First-principles data

trigonal Ti<sub>3</sub>S<sub>4</sub>Se<sub>2</sub> (P3m1), Te<sub>Se</sub> (site 2 of 2), 1 in 8; vdW-DF-cx (remark: doubtful: it includes the strain energy of another functional's geometry); substitutional energy 0.6 eV
trigonal NbW<sub>3</sub>S<sub>5</sub>Se<sub>3</sub> (P3m1); GFN1-xTB (tight binding); near-Fermi-level density of states (DOS, window half-width ≈ 0.4 eV) 0.273 states/eV per atom
SnNb2MoS8 (P3m1), neutral S vacancy (site 7 of 8), 36-atom cell; rVV10 (remark: doubtful: the cells may be in different spin or electronic states, so their differences needn't come from the stated change); spin polarization P close to the Fermi level -9.08 %; total spin magnetic moment of the cell 0.833 μ_B
In2Ga2AlSb5 (I-4m2), (100) surface, 6.7 Å film; PBEsol; E<sub>surf</sub> 0.5 J m-2
rhombohedral GaS (R-3m), Si<sub>S</sub>, 1 in 14; SevenNet-l3i5 (machine-learned potential) (remark: doubtful: it includes the strain energy of another functional's geometry); substitutional energy 3.1 eV
tetragonal BaSrMg<sub>2</sub>Bi<sub>4</sub> (I4mm), Sb<sub>Bi</sub> (site 2 of 3), 1 in 20; vdW-DF (remark: doubtful: it includes the strain energy of another functional's geometry); substitutional energy -0.4 eV
Ag3Cu2Al3 (R3m), Hg substituting for Al (next to 9 Al and 3 Cu), 1 in 12; LDA (remark: doubtful: it includes the strain energy of another functional's geometry); substitutional energy 0.6 eV
orthorhombic NbW<sub>2</sub>Rh<sub>3</sub>Al<sub>6</sub> (Cmmm); PBEsol; near-Fermi-level density of states (DOS, window half-width ≈ 0.4 eV) 0.508 states/eV per atom; Hill-averaged shear modulus G<sub>H</sub> 76.66 GPa; isotropic Young's modulus in the Voigt–Reuss–Hill (VRH) scheme 202.7 GPa; frequency of the highest optical mode at Γ in the computed cell 377.2 cm⁻¹; mixing energy relative to NbRhAl<sub>2</sub> and WRhAl<sub>2</sub> in the P4/mmm structure -5.448 meV/atom; Poisson's ratio (Hill) 0.322
tetragonal Zn<sub>2</sub>SnSe<sub>4</sub> (P-42m), Sn<sub>i</sub>[0], 28-atom cell; DSH; calculated largest energy gap near the Fermi level 0.759 eV; calculated E<sub>gap</sub> (HOMO-LUMO) 0.759 eV
orthorhombic Hf<sub>4</sub>Zr<sub>2</sub>C<sub>3</sub>N<sub>3</sub> (Pmm2), Vac<sub>N</sub>[0] (site 2 of 3), 24-atom cell; PBEsol; near-Fermi-level density of states (DOS, window half-width ≈ 0.4 eV) 0.260 states/eV per atom
tetragonal NbPd<sub>5</sub>Zn (P4/mmm); r2SCAN; unit-cell parameter a 3.980 Å; lattice constant c 6.912 Å
RhNbSe2Te2 (Pm), sheet, 1 layer; r²SCAN+D3(BJ) (remark: doubtful); VBM depth below vacuum 5.2 eV
cubic WMnFe<sub>4</sub> (F-43m), Vac<sub>W</sub>[0], 24-atom cell; PBEsol (remark: doubtful: two programs disagree under PBEsol); total spin magnetic moment of the cell 38.27 μ_B
trigonal Ti<sub>3</sub>FeS<sub>6</sub> (P-31c), Vac<sub>Ti</sub>[0] (site 2 of 2), 40-atom cell; PBEsol; near-Fermi-level density of states (DOS, window half-width ≈ 0.4 eV) 0.622 states/eV per atom; spin polarization P close to the Fermi level -2.76 %; total spin magnetic moment of the cell 3.667 μ_B; largest atomic spin magnetic moment 2.388 μ_B
tetragonal Na<sub>2</sub>CdSnS<sub>4</sub>(1 0 0) surface (I-4), 9.7 Å film; HSE06; calculated direct band gap 3.113 eV
cubic MgBeHg<sub>6</sub>S<sub>8</sub> (F-43m); PBEsol (remark: doubtful: two programs disagree under PBEsol); enthalpy of formation -0.4 eV atom⁻¹